Crystal	Space group	System	Theory	Remark	Result	experimental value
Ca₅Pb₃	P6₃/mcm	point defect Ga_Pb, 1 out of 12	r2SCAN meta-GGA	-	density of states within about 0.4 eV of the Fermi level 0.565 states/eV per atom	-
15R-ZnS (112̄0) surface	-	t_film = 5.7 Å	DFT-LDA	-	electron affinity 3.7 eV	ZnS (phase not stated): electron affinity = 3.9 eV (300 K)
ScNiAl₄	P2₁/m	-	DFT (PBEsol)	doubtful: it relaxed to a cell whose proportions differ from the given one's by over 8%; without LO-TO splitting	top optical phonon 417 cm⁻¹	-
Rh₂NiZn₄	I4/mmm	point defect Al_Zn, 1 out of 16	r2SCAN meta-GGA	-	substitution energy -1.0 eV	-
TiPt₅Au₃	Imm2	-	SevenNet-0 (machine-learned potential)	-	energy of formation -0.3 eV per atom	-
LaCrF₆	Fm3̄m	-	r²SCAN+SOC	-	net moment 0.4 μB per atom	-
CoPTe (100) surface	P2₁/c	t_film = 11.5 Å	OFR2	-	work function 4.7 eV	-
Ta₂W₃C₅	Cm	vanadium replacing W (site 2 of 2), 1 out of 9	WC	-	density of states within about 0.4 eV of the Fermi level 0.555 states/eV per atom	-
Ta₃WCu₄Al₄	Cm	point defect Nb_Ta (next to 7 Al, 5 Cu, 1 Ta and 3 W), 1 out of 9	optPBE-vdW	doubtful: it includes the strain energy of another functional's geometry	substitution energy -0.1 eV	-
Zr₂N₂O (010) surface	C2/m	t_film = 8.5 Å	DFT (PBEsol)	-	calculated smallest direct gap 1.263 eV	-
TaW6	I4/mmm	(101) surface, 9.4 Å film	HSE06 hybrid DFT	-	density of states within about 0.2 eV of the Fermi level 0.613 states/eV per atom	-
NbS2	R3m	-	HISS	-	density of states within about 0.2 eV of the Fermi level 0.502 states/eV per atom	-
Cs₂KMoF₆	Fm3̄m	point defect Ra_Cs, 1 out of 6	BEEF-vdW	-	net spin moment of the cell 7.999 μB; largest spin moment on one atom 2.553 μB	-
Pb2SeTe	I41/amd	-	HSE06 hybrid DFT	-	volume 32 Å³ per atom	-
Zr2MnRh	P4/mmm	-	MACE-MPA-0 (machine-learned potential)	-	lowest optical phonon at the zone centre (negative if imaginary) 92.10 cm⁻¹	-
YCu₄P₂ (001) surface	P4₂/mnm	t_film = 5.6 Å	r²SCAN+SOC	-	work function 4.2 eV	-